When tetragonal TaNi$_4$ in I4/m, tetragonal is calculated with r2SCAN, the DOS near E$_F$ (about ±0.2 eV) is 1.159 states/eV per atom.